formula  space group  system  functional  average nearest-neighbor distance [Å]  vertical distance between the film's topmost and bottommost nuclei [Å]  smallest interatomic separation [Å]
monoclinic N3Sr2V  C2/c  (0 0 1) facet, 18.3 Å film  HSE06  2.040  17.05  1.695